crystal & space group & functional & remark & result \\
\hline
diffusion of the Cu self-interstitial in bulk θ-CuAl2 & - & r²SCAN+rVV10 & the same calculation in r2SCAN missed its lab check & barrier to migration 0.76 eV \\
L10 PtZn & P4/mmm, no. 123 & PBEsol & not checked against measurements & λ 0.149; λ_tr (∥ a) 0.142; transport EPC constant λ_tr (c axis) 0.170; logarithmically averaged phonon energy ħω_log 12.1 meV \\